Simulation summary

Q: What does r2SCAN+rVV10 give for Ba3Pb2Sn2Ge2 in P-1?
A: The volume is 33.5 Å³ per atom.